[LAK ΔSCF on r²SCAN geometries] Ga-Zn-O in the amorphous phase (Ga:Zn at. ratio 1:2), O atom (of a hydroxyl; neighbours Ga at 1.91 Å (which has 4 O), Zn at 2.06 Å (4 O), Zn at 2.15 Å (4 O); H at 0.980 Å; 0.98 Å from the defect) at interstitial H (charge -1; as a hydroxyl; nearest metals Ga at 2.4 Å, Zn at 2.4 Å, Zn at 2.5 Å, Zn at 2.6 Å and Zn at 2.7 Å) (remark: a learned potential made the glass; metals trap two of the electrons, and in HSE06 such forms are almost never as stable as charge +1; without the cell's charged background, about 0.2 eV higher per unit of positive charge): O 1s core-level shift (CLS) from the mean O binding energy in the pristine film = 1.96 eV
[PBEsol ΔSCF on r²SCAN+rVV10 geometries] W(110) (clean surface), O atom (in C11H10Co2O5; bonded to C, and to 2 W of the surface) of the adsorbed product of the step CCTBA → CO* + C11H10Co2O5* (CCTBA dissociates at its Co-C bond), coverage 0.88 per nm² (remark: not checked against measurements; the product may have lower forms): ΔEB(O 1s) + Φ(adsorbate-free surface), relative to gaseous Co2(CO)6(HC≡CtBu), O bonded to C = -2.99 eV
[r²SCAN ΔSCF on r²SCAN+rVV10 geometries] α-cristobalite SiO2(101) with 4.9 Q³ silanols/nm², O atom (in C7H9O3Ru; bonded to O and C; one of 2 alike) of the adsorbed product of the step O-Ru(EtCp)* + O3 → O-Ru(EtCpO3)* (earlier: Ru(EtCp)(dmpd) binds at O-H and loses dmpd as Hdmpd; dmpd = 2,4-dimethylpentadienyl), coverage 0.61 per nm² (remark: not checked against measurements; the product may have lower forms; less sure, as electrons probably drifted into a level that the hole pulls down): O 1s BE shift (reference: O attached to O in O3 vapor) = -2.69 eV, O 1s binding-energy shift due to final-state effects (relative to O bonded to O in O3 gas) = -1.80 eV
[PBEsol ΔSCF on r²SCAN+rVV10 geometries] H–Si(110) (one Si–H bond per top-layer atom), O atom (bonded to Ru; one of 2 alike) of intact adsorbed RuO4, coverage 0.80 per nm² (remark: not checked against measurements; at best metastable, as a reacted form is lower; a bond of the surface opens; less sure, as electrons probably drifted into a level that the hole pulls down): O 1s binding energy shift relative to O bonded to Ru in gas-phase RuO4 = -4.23 eV
[LAK ΔSCF on r²SCAN geometries] a-In–Ga–Zn–O with cation ratio In:Ga:Zn = 2:1:1, O atom (neighbours Ga at 1.87 Å (which has 4 O), In at 2.14 Å (6 O), In at 2.24 Å (5 O), In at 2.32 Å (4 O); 2.65 Å from the defect) at an O vacancy with one H 2.9 Å away (charge -1; as H on metal; the missing O was bonded to 2 In, 1 Ga and 1 Zn; the metals nearest to the vacant site are Ga at 1.6 Å, In at 1.9 Å, Zn at 2.3 Å, In at 2.3 Å and Zn at 3.0 Å) (remark: not checked against measurements; a learned potential made the glass; it may ionize in a larger cell; metals trap two of the electrons, and in HSE06 such forms are almost never as stable as charge +1; without the cell's charged background, about 0.2 eV higher per unit of positive charge): O 1s core-level shift (CLS) from the mean O binding energy in the pristine film = -0.35 eV
[PBEsol ΔSCF on r²SCAN geometries] wurtzite ZnO [P63mc], Ag on Zn's site next to Mg on Zn's site, charge -1, atom: O with 1 Mg at 1.91 Å, 2 Zn at 1.91 Å and 1 Ag at 2.28 Å, 1.9 Å from the defect (remark: such values missed their lab check): O 1s core-level shift relative to the perfect crystal = -1.14 eV
[r²SCAN ΔSCF on r²SCAN+rVV10 geometries] Ti(0001) (clean surface), O atom (in C4MoO4; bonded to C, and to 3 Ti of the surface; one of 3 alike) of reacted Mo(CO)6 (split into C4MoO4 (on Ti), C (on Ti), O (on Ti) and CO (on Ti)), coverage 0.84 per nm² (remark: not checked against measurements; other products may be lower): core-level shift (CLS) of O 1s, after addition of the surface's pre-adsorption work function, with respect to O bound to C in the free hexacarbonylmolybdenum(0) molecule = -3.13 eV, initial-state part of the O 1s shift (relative to O bonded to C in gaseous hexacarbonylmolybdenum, after adding the adsorbate-free surface's work function) = -0.30 eV, final-state (screening) part of the O 1s shift (relative to O bonded to C in gaseous hexacarbonylmolybdenum, after adding the adsorbate-free surface's work function) = -2.83 eV
[LAK ΔSCF on r²SCAN geometries] In-Zn-O in the amorphous phase (In:Zn at. ratio 1:3), O atom (neighbours Zn at 1.91 Å (which has 4 O), Zn at 1.92 Å (4 O), In at 2.09 Å (6 O)), defect-free, quenched sample 6 (remark: not checked against measurements; a learned potential made the glass): O 1s core-level shift (CLS) from the mean O binding energy in the pristine film = -0.22 eV
[PBEsol ΔSCF on HSE06 geometries] SiO2 on the polar faces of GaN, O atom (bonded to 1 Si at 1.54 Å and 1 Ga at 1.85 Å with an angle of 155°; 2.6 Å from the defect's centre; 1.0 Å into the amorphous SiO2 from the interface at the Ga face (0001) of GaN) at an O vacancy (charge +2; 0.7 Å into the amorphous SiO2 from the interface at the Ga face (0001) of GaN) in a stack (remark: atoms' shifts narrowly missed their lab check; one small model of the interface): defect-induced shift in the O 1s binding energy of the same atom = 2.17 eV, ΔEB^initial(O 1s) vs. the same atom without the defect = 2.11 eV, O 1s chemical shift due to final-state effects, relative to the same atom in the defect-free system = 0.06 eV
[r²SCAN ΔSCF on HSE06 geometries] model of the nitrided SiO2–4H-SiC(11-20) interface, O atom (bonded to 2 Si at 1.64 Å with an angle of 123°; 5.8 Å from the defect's centre; 3.8 Å into the amorphous SiO2 from the other interface) at interstitial H (charge +1; 3.1 Å into the amorphous SiO2 from the interface) in a stack (remark: atoms' shifts narrowly missed their lab check; one small model of the interface): defect-induced shift in the O 1s binding energy of the same atom = 0.47 eV
[r²SCAN ΔSCF] a-In–Ga–Zn–O with cation ratio In:Ga:Zn = 1:4:1, O atom (of a hydroxyl; neighbours Ga at 1.97 Å (which has 5 O), In at 2.15 Å (6 O), Zn at 2.21 Å (5 O); H at 0.997 Å; 1.0 Å from the defect) at interstitial H (charge +1; as a hydroxyl; nearest metals Zn at 2.5 Å, Ga at 2.6 Å, In at 2.6 Å, Ga at 2.8 Å and Ga at 2.8 Å) (remark: a learned potential made the glass; includes a lasting rearrangement of the glass; without the cell's charged background, about 0.2 eV higher per unit of positive charge): O 1s core-level shift (CLS) from the mean O binding energy in the pristine film = 1.17 eV
[r²SCAN ΔSCF] amorphous In-Zn oxide (In:Zn = 2:1), O atom (neighbours In at 2.10 Å (which has 4 O), In at 2.11 Å (5 O), In at 2.17 Å (5 O); 1.89 Å from the defect) at an O vacancy (charge +2; the missing O was bonded to 2 In and 1 Zn; nearest metals In at 2.4 Å, Zn at 2.6 Å, In at 2.8 Å, In at 3.0 Å and In at 3.1 Å) (remark: not checked against measurements; a learned potential made the glass; without the cell's charged background, about 0.2 eV higher per unit of positive charge): O 1s core-level shift (CLS) from the mean O binding energy in the pristine film = 0.43 eV
[LAK ΔSCF on r²SCAN geometries] In-Ga-O in the amorphous phase (In:Ga at. ratio 1:5), O atom (of a hydroxyl; neighbours Ga at 2.10 Å (which has 6 O), In at 2.13 Å (6 O), In at 2.33 Å (5 O); H at 0.980 Å; 0.98 Å from the defect) at interstitial H (charge +1; as a hydroxyl; nearest metals Ga at 2.3 Å, In at 2.4 Å, Ga at 2.5 Å, In at 2.7 Å and Ga at 2.8 Å) (remark: a learned potential made the glass; without the cell's charged background, about 0.2 eV higher per unit of positive charge): O 1s core-level shift (CLS) from the mean O binding energy in the pristine film = 1.39 eV
[HSE06 ΔSCF] amorphous ZrO2 on amorphous SiO2, O atom (bonded to 3 Zr at 1.97 to 2.17 Å; 3.3 Å from the defect's centre; 1.5 Å into the amorphous ZrO2 from the interface) at an O vacancy (charge 0; 2.8 Å into the amorphous ZrO2 from the interface) in a stack (remark: atoms' shifts narrowly missed their lab check; one small model of the interface; includes a wider rearrangement of the stack; atoms move off their sites): defect-induced shift in the O 1s binding energy of the same atom = 0.53 eV
[HSE06 ΔSCF on r²SCAN geometries] amorphous Ga-Zn oxide (Ga:Zn = 1:5), O atom (of those within 4 Å) whose 1s level changes most at an O vacancy (charge +2) (remark: not checked against measurements; a learned potential made the glass; without the cell's charged background, about 0.2 eV higher per unit of positive charge; some sites include a lasting rearrangement of the glass): average O 1s chemical shift for oxygen bonded to 4 Zn (7 sites, relative to the mean oxygen binding energy in the defect-free film) = 0.53 eV
[LAK ΔSCF on r²SCAN geometries] amorphous In-Ga-Zn oxide (In:Ga:Zn = 1:1:4), O atom (neighbours Zn at 1.88 Å (which has 3 O), Zn at 1.99 Å (4 O), In at 2.22 Å (5 O), In at 2.39 Å (6 O); 2.98 Å from the defect) at an O vacancy (charge +2; the missing O was bonded to 1 Ga and 2 Zn; nearest metals Zn at 2.1 Å, Zn at 2.3 Å, Ga at 2.9 Å, Zn at 3.1 Å and Zn at 3.2 Å) (remark: not checked against measurements; a learned potential made the glass; without the cell's charged background, about 0.2 eV higher per unit of positive charge): O 1s core-level shift (CLS) from the mean O binding energy in the pristine film = 0.27 eV